Compound, Symmetry, Functional, Density of states within about 0.2 eV of the Fermi level [states/eV per atom], Shear modulus (Hill average) [GPa], Young's modulus (Hill average) [GPa], Elastic constant C11 [GPa], Elastic constant C12 [GPa], Elastic constant C13 [GPa]
Ga3BN2P2, P3m1, GGA-PBEsol, 0.056, 74.85, 189.6, 234.3, 84.75, 65.00